Relaxed structures from a DFT study of Co on C's site at the Lomer edge dislocation in C (Fd-3m)

They can include metastable forms and reference structures, such as a clean host or a free molecule. Learned potentials proposed many of the starting structures, and made any amorphous part.

The defect in the dipole's cell (C559Co, charge +1), relaxed in r2SCAN:
560
Lattice="12.608 -12.6352 -1.2587 12.6073 12.6352 1.2585 0 0 10.0687" pbc="T T T"
C 12.613 -11.268 0.001
C 13.984 -10.377 0
C 11.477 -10.327 0.002
C 12.909 -7.664 0
C 15.445 -7.689 0
C 7.975 -7.567 0
C 10.436 -7.629 0
C 11.686 -6.757 0
C 14.189 -6.77 0
C 16.751 -6.786 0
C 6.722 -6.734 0
C 9.223 -6.739 0
C 5.481 -4.231 0
C 7.962 -4.231 -0.001
C 10.396 -4.132 0
C 12.861 -4.07 0
C 15.405 -4.034 0.001
C 18.008 -3.994 0.01
C 20.65 -3.994 0.01
C 6.722 -3.433 -0.001
C 4.311 -3.304 0
C 9.133 -3.304 0
C 11.553 -3.189 0
C 14.055 -3.146 0
C 16.636 -3.086 0.004
C 22.023 -3.086 0.004
C 5.923 -0.848 -0.001
C 7.521 -0.848 0
C 0.989 -0.47 0
C 3.498 -0.545 0
C 9.945 -0.545 0
C 12.454 -0.47 0
C 14.98 -0.416 0.003
C 23.678 -0.416 0.002
C 17.55 -0.28 0.008
C 21.109 -0.28 0.008
C 19.329 -3.099 0.104
C 12.471 -12.157 1.259
C 14.067 -9.483 1.258
C 11.563 -9.438 1.259
C 12.869 -8.56 1.259
C 15.413 -8.601 1.258
C 10.4 -8.499 1.258
C 6.722 -5.899 1.258
C 9.222 -5.893 1.258
C 11.684 -5.874 1.258
C 14.187 -5.862 1.258
C 16.746 -5.861 1.262
C 19.329 -5.857 1.262
C 5.469 -5.066 1.258
C 7.974 -5.066 1.258
C 10.434 -5.001 1.258
C 12.905 -4.966 1.258
C 15.441 -4.947 1.26
C 18.025 -4.923 1.269
C 6.722 -2.625 1.258
C 4.377 -2.438 1.258
C 9.066 -2.438 1.258
C 11.463 -2.297 1.258
C 13.97 -2.252 1.259
C 16.569 -2.183 1.26
C 22.09 -2.183 1.26
C 19.329 -2.084 1.267
C 5.637 -1.675 1.258
C 7.807 -1.675 1.258
C 3.317 -1.433 1.258
C 10.127 -1.433 1.258
C 12.598 -1.358 1.259
C 15.126 -1.305 1.26
C 23.533 -1.305 1.26
C 17.741 -1.18 1.259
C 20.918 -1.18 1.258
C 5.169 1.189 1.258
C 8.275 1.189 1.258
C 2.536 1.312 1.259
C 10.907 1.312 1.258
C 13.439 1.367 1.26
C 15.907 1.448 1.263
C 22.752 1.448 1.263
C 18.242 1.678 1.258
C 20.417 1.678 1.258
C 6.721 2.073 1.258
C 3.976 2.185 1.258
C 9.467 2.185 1.258
C 12.067 2.258 1.259
C 14.574 2.308 1.261
C 16.98 2.443 1.259
C 21.679 2.443 1.259
C 19.329 2.627 1.258
C 5.426 4.901 1.259
C 8.017 4.901 1.259
C 10.606 4.946 1.258
C 13.142 4.971 1.258
C 15.615 5.006 1.258
C 18.076 5.068 1.258
C 6.721 5.841 1.259
C 9.3 5.85 1.259
C 11.861 5.865 1.258
C 14.365 5.879 1.258
C 16.828 5.896 1.258
C 15.655 8.504 1.258
C 10.645 8.601 1.259
C 13.19 8.565 1.258
C 14.497 9.446 1.258
C 11.995 9.489 1.259
C 12.61 -11.27 2.517
C 13.982 -10.379 2.517
C 11.474 -10.331 2.517
C 12.909 -7.664 2.517
C 15.444 -7.69 2.517
C 7.975 -7.567 2.517
C 10.435 -7.63 2.517
C 11.686 -6.757 2.517
C 14.189 -6.77 2.517
C 16.749 -6.787 2.519
C 6.722 -6.734 2.517
C 9.222 -6.739 2.517
C 5.481 -4.23 2.517
C 7.962 -4.23 2.517
C 10.397 -4.131 2.517
C 12.862 -4.069 2.517
C 15.407 -4.033 2.517
C 18.012 -3.976 2.52
C 20.647 -3.976 2.52
C 6.722 -3.433 2.517
C 4.31 -3.304 2.517
C 9.133 -3.303 2.517
C 11.555 -3.189 2.517
C 14.059 -3.147 2.517
C 16.642 -3.089 2.518
C 22.017 -3.089 2.518
C 19.329 -3.004 2.532
C 5.923 -0.848 2.517
C 7.521 -0.848 2.517
C 0.985 -0.471 2.517
C 3.497 -0.545 2.517
C 9.946 -0.545 2.517
C 12.458 -0.471 2.517
C 14.99 -0.42 2.518
C 23.669 -0.42 2.518
C 17.596 -0.307 2.518
C 21.063 -0.307 2.517
C 5 0.312 2.517
C 8.443 0.312 2.517
C 2.395 0.427 2.517
C 11.048 0.427 2.517
C 13.58 0.478 2.517
C 16.09 0.554 2.518
C 22.568 0.554 2.518
C 18.527 0.847 2.515
C 20.132 0.847 2.515
C 6.721 2.997 2.517
C 4.042 3.089 2.517
C 9.401 3.089 2.517
C 11.984 3.152 2.517
C 14.488 3.197 2.518
C 16.915 3.307 2.517
C 21.743 3.307 2.517
C 19.329 3.434 2.517
C 5.409 3.969 2.517
C 8.034 3.969 2.517
C 10.638 4.034 2.517
C 13.182 4.075 2.517
C 15.651 4.136 2.517
C 18.088 4.233 2.517
C 20.57 4.233 2.517
C 16.829 6.742 2.517
C 9.305 6.774 2.521
C 11.864 6.773 2.517
C 14.366 6.761 2.517
C 15.617 7.634 2.517
C 8.026 7.712 2.528
C 10.61 7.688 2.518
C 13.146 7.669 2.517
C 14.588 10.339 2.517
C 12.081 10.384 2.517
C 13.453 11.277 2.517
C 12.471 -12.157 3.774
C 14.066 -9.484 3.775
C 11.563 -9.438 3.774
C 12.869 -8.56 3.774
C 15.412 -8.602 3.775
C 10.4 -8.499 3.775
C 6.722 -5.899 3.775
C 9.222 -5.893 3.775
C 11.685 -5.874 3.775
C 14.187 -5.862 3.775
C 16.749 -5.856 3.775
C 19.329 -5.851 3.775
C 5.469 -5.066 3.775
C 7.974 -5.066 3.775
C 10.434 -5.001 3.775
C 12.905 -4.966 3.775
C 15.442 -4.947 3.775
C 18.03 -4.91 3.775
C 6.722 -2.624 3.775
C 4.377 -2.438 3.775
C 9.066 -2.438 3.775
C 11.464 -2.297 3.775
C 13.973 -2.252 3.775
C 16.576 -2.183 3.775
C 22.083 -2.183 3.775
C 19.33 -2.073 3.775
C 5.636 -1.675 3.775
C 7.807 -1.675 3.775
C 3.316 -1.433 3.775
C 10.127 -1.433 3.775
C 12.6 -1.358 3.775
C 15.132 -1.306 3.775
C 23.526 -1.306 3.775
C 17.765 -1.186 3.775
C 20.894 -1.187 3.775
C 5.168 1.189 3.775
C 8.275 1.189 3.775
C 2.535 1.311 3.775
C 10.908 1.311 3.775
C 13.441 1.365 3.775
C 15.914 1.44 3.775
C 22.744 1.44 3.775
C 18.242 1.675 3.775
C 20.416 1.675 3.775
C 6.721 2.072 3.775
C 3.976 2.184 3.775
C 9.467 2.184 3.775
C 12.069 2.257 3.775
C 14.578 2.304 3.775
C 16.981 2.44 3.775
C 21.677 2.44 3.775
C 19.329 2.624 3.775
C 5.425 4.901 3.776
C 8.017 4.901 3.776
C 10.607 4.945 3.776
C 13.142 4.971 3.775
C 15.616 5.006 3.775
C 18.076 5.068 3.775
C 6.721 5.841 3.777
C 9.302 5.848 3.777
C 11.862 5.865 3.775
C 14.365 5.878 3.775
C 16.828 5.896 3.775
C 15.654 8.504 3.775
C 10.644 8.602 3.776
C 13.188 8.566 3.775
C 14.496 9.446 3.775
C 11.992 9.488 3.776
C 12.613 -11.268 5.032
C 13.984 -10.377 5.033
C 11.477 -10.327 5.031
C 12.909 -7.664 5.033
C 15.444 -7.69 5.033
C 7.975 -7.567 5.033
C 10.436 -7.629 5.033
C 11.686 -6.757 5.033
C 14.189 -6.77 5.033
C 16.749 -6.787 5.032
C 6.722 -6.734 5.034
C 9.223 -6.739 5.034
C 5.481 -4.23 5.034
C 7.962 -4.23 5.034
C 10.397 -4.132 5.034
C 12.862 -4.069 5.033
C 15.407 -4.033 5.033
C 18.012 -3.976 5.03
C 20.647 -3.976 5.03
C 6.722 -3.433 5.034
C 4.31 -3.304 5.034
C 9.133 -3.304 5.034
C 11.555 -3.189 5.034
C 14.059 -3.147 5.033
C 16.642 -3.089 5.032
C 22.017 -3.089 5.032
C 19.329 -3.004 5.018
C 5.923 -0.848 5.034
C 7.521 -0.848 5.034
C 0.985 -0.471 5.033
C 3.497 -0.545 5.034
C 9.946 -0.545 5.034
C 12.458 -0.471 5.033
C 14.99 -0.42 5.033
C 23.669 -0.42 5.032
C 17.596 -0.307 5.033
C 21.063 -0.307 5.033
C 5 0.311 5.034
C 8.443 0.312 5.034
C 2.395 0.427 5.034
C 11.048 0.427 5.034
C 13.58 0.478 5.033
C 16.09 0.554 5.032
C 22.568 0.554 5.032
C 18.527 0.847 5.035
C 20.132 0.847 5.035
C 6.721 2.996 5.034
C 4.041 3.088 5.034
C 9.402 3.088 5.034
C 11.985 3.152 5.033
C 14.488 3.197 5.032
C 16.915 3.307 5.033
C 21.743 3.308 5.033
C 19.329 3.434 5.033
C 5.409 3.968 5.034
C 8.034 3.968 5.034
C 10.639 4.033 5.034
C 13.182 4.075 5.033
C 15.651 4.136 5.033
C 18.088 4.233 5.033
C 20.57 4.233 5.033
C 16.829 6.743 5.034
C 9.302 6.779 5.034
C 11.863 6.773 5.034
C 14.366 6.761 5.034
C 15.617 7.634 5.034
C 8.02 7.725 5.034
C 10.609 7.689 5.034
C 13.145 7.669 5.034
C 14.586 10.339 5.034
C 12.078 10.383 5.034
C 13.451 11.277 5.034
C 12.479 -12.153 6.291
C 14.066 -9.483 6.292
C 11.564 -9.437 6.291
C 12.869 -8.559 6.292
C 15.413 -8.601 6.292
C 10.401 -8.498 6.292
C 6.722 -5.899 6.292
C 9.222 -5.893 6.292
C 11.685 -5.874 6.292
C 14.187 -5.862 6.292
C 16.746 -5.861 6.288
C 19.329 -5.857 6.289
C 5.469 -5.066 6.292
C 7.974 -5.066 6.292
C 10.434 -5.001 6.292
C 12.905 -4.966 6.292
C 15.441 -4.947 6.291
C 18.025 -4.923 6.281
C 6.722 -2.625 6.292
C 4.377 -2.438 6.292
C 9.066 -2.438 6.292
C 11.463 -2.297 6.292
C 13.97 -2.252 6.291
C 16.569 -2.183 6.29
C 22.09 -2.183 6.29
C 19.33 -2.084 6.283
C 5.637 -1.675 6.292
C 7.807 -1.675 6.292
C 3.317 -1.433 6.292
C 10.127 -1.433 6.292
C 12.598 -1.358 6.292
C 15.126 -1.305 6.291
C 23.533 -1.305 6.29
C 17.741 -1.18 6.292
C 20.918 -1.18 6.292
C 5.168 1.189 6.292
C 8.275 1.189 6.292
C 2.536 1.312 6.292
C 10.907 1.312 6.292
C 13.439 1.367 6.291
C 15.907 1.448 6.287
C 22.752 1.448 6.287
C 18.242 1.678 6.292
C 20.417 1.678 6.292
C 6.721 2.073 6.292
C 3.976 2.184 6.292
C 9.467 2.184 6.292
C 12.068 2.258 6.292
C 14.574 2.308 6.289
C 16.98 2.443 6.292
C 21.679 2.443 6.291
C 19.329 2.627 6.292
C 5.425 4.901 6.291
C 8.017 4.901 6.291
C 10.607 4.945 6.291
C 13.142 4.971 6.292
C 15.615 5.006 6.292
C 18.076 5.068 6.292
C 6.721 5.841 6.29
C 9.302 5.848 6.29
C 11.862 5.865 6.292
C 14.365 5.878 6.292
C 16.828 5.896 6.292
C 15.654 8.504 6.292
C 10.644 8.602 6.292
C 13.188 8.566 6.292
C 14.496 9.446 6.292
C 11.992 9.488 6.292
C 19.33 -3.099 7.446
C 16.751 -6.786 7.55
C 15.405 -4.034 7.55
C 18.008 -3.994 7.54
C 20.65 -3.994 7.54
C 14.055 -3.147 7.55
C 16.636 -3.086 7.547
C 22.023 -3.086 7.547
C 14.98 -0.416 7.548
C 23.678 -0.416 7.548
C 17.549 -0.28 7.542
C 21.109 -0.28 7.542
C 13.573 0.482 7.549
C 16.067 0.573 7.542
C 22.592 0.573 7.542
C 14.488 3.198 7.55
C 9.305 6.774 7.547
C 8.026 7.712 7.54
C 10.61 7.688 7.549
C 12.613 -11.268 7.551
C 13.985 -10.376 7.551
C 11.478 -10.326 7.551
C 12.909 -7.664 7.551
C 15.445 -7.689 7.551
C 7.975 -7.567 7.551
C 10.436 -7.629 7.551
C 11.686 -6.756 7.551
C 14.189 -6.77 7.551
C 6.722 -6.734 7.551
C 9.223 -6.739 7.551
C 5.481 -4.231 7.551
C 7.962 -4.231 7.551
C 10.396 -4.132 7.551
C 12.861 -4.07 7.55
C 6.722 -3.433 7.551
C 4.311 -3.304 7.551
C 9.133 -3.304 7.551
C 11.553 -3.189 7.551
C 5.923 -0.848 7.551
C 7.521 -0.848 7.551
C 0.989 -0.47 7.55
C 3.498 -0.545 7.551
C 9.945 -0.545 7.551
C 12.454 -0.47 7.55
C 5.001 0.312 7.551
C 8.442 0.312 7.551
C 2.397 0.428 7.551
C 11.046 0.428 7.551
C 18.519 0.853 7.553
C 20.14 0.853 7.553
C 6.721 2.997 7.551
C 4.042 3.089 7.551
C 9.401 3.088 7.551
C 11.985 3.152 7.551
C 16.914 3.309 7.55
C 21.744 3.309 7.55
C 19.329 3.436 7.55
C 5.409 3.969 7.55
C 8.034 3.969 7.55
C 10.638 4.034 7.551
C 13.182 4.076 7.551
C 15.65 4.137 7.55
C 18.088 4.234 7.551
C 20.571 4.234 7.551
C 16.829 6.742 7.551
C 11.864 6.773 7.551
C 14.366 6.761 7.551
C 15.617 7.634 7.551
C 13.146 7.669 7.551
C 14.588 10.339 7.551
C 12.081 10.384 7.55
C 13.453 11.277 7.55
C 12.479 -12.153 8.811
C 14.067 -9.483 8.81
C 11.564 -9.437 8.811
C 12.869 -8.559 8.81
C 15.413 -8.601 8.81
C 10.401 -8.498 8.81
C 6.722 -5.899 8.81
C 9.222 -5.893 8.81
C 11.685 -5.874 8.81
C 14.188 -5.862 8.809
C 16.75 -5.858 8.809
C 19.329 -5.856 8.809
C 5.469 -5.066 8.81
C 7.974 -5.066 8.81
C 10.434 -5.001 8.81
C 12.905 -4.966 8.809
C 15.443 -4.945 8.809
C 18.034 -4.917 8.809
C 6.722 -2.625 8.81
C 4.378 -2.438 8.81
C 9.065 -2.438 8.809
C 11.46 -2.297 8.809
C 13.96 -2.253 8.809
C 16.546 -2.184 8.81
C 22.113 -2.184 8.809
Co 19.329 -1.929 8.809
C 5.637 -1.675 8.81
C 7.806 -1.675 8.81
C 3.318 -1.432 8.81
C 10.125 -1.432 8.809
C 12.591 -1.356 8.809
C 15.097 -1.294 8.809
C 23.562 -1.293 8.809
C 17.586 -1.092 8.81
C 21.074 -1.091 8.809
C 5.169 1.189 8.81
C 8.275 1.189 8.81
C 2.536 1.312 8.81
C 10.907 1.312 8.81
C 13.439 1.367 8.81
C 15.906 1.449 8.81
C 22.752 1.449 8.809
C 18.241 1.68 8.809
C 20.418 1.681 8.809
C 6.721 2.073 8.809
C 3.977 2.185 8.81
C 9.466 2.185 8.809
C 12.067 2.259 8.81
C 14.573 2.309 8.81
C 16.979 2.445 8.809
C 21.68 2.445 8.809
C 19.329 2.629 8.809
C 5.426 4.901 8.809
C 8.017 4.901 8.809
C 10.606 4.946 8.809
C 13.142 4.971 8.81
C 15.615 5.006 8.809
C 18.076 5.069 8.809
C 6.721 5.841 8.808
C 9.3 5.85 8.809
C 11.861 5.866 8.809
C 14.365 5.879 8.809
C 16.828 5.896 8.809
C 15.655 8.504 8.809
C 10.645 8.601 8.808
C 13.19 8.565 8.809
C 14.497 9.446 8.809
C 11.995 9.489 8.809
C 5.001 0.312 10.068
C 8.442 0.312 10.068
C 2.397 0.428 10.069
C 11.046 0.428 10.068
C 13.572 0.482 10.07
C 16.067 0.573 10.077
C 22.592 0.573 10.077
C 18.519 0.853 10.066
C 20.14 0.853 10.066
C 6.721 2.997 10.068
C 4.042 3.089 10.068
C 9.401 3.089 10.068
C 11.984 3.152 10.069
C 14.488 3.198 10.069
C 16.914 3.309 10.069
C 21.744 3.309 10.069
C 19.329 3.436 10.068
C 5.409 3.969 10.068
C 8.034 3.969 10.068
C 10.638 4.034 10.068
C 13.182 4.076 10.069
C 15.65 4.137 10.068
C 18.088 4.234 10.068
C 20.571 4.234 10.068
C 16.829 6.742 10.068
C 9.301 6.778 10.068
C 11.863 6.773 10.068
C 14.366 6.761 10.068
C 15.617 7.634 10.068
C 8.017 7.719 10.068
C 10.608 7.69 10.068
C 13.145 7.669 10.068
C 14.59 10.338 10.068
C 12.091 10.383 10.068
C 13.46 11.28 10.068
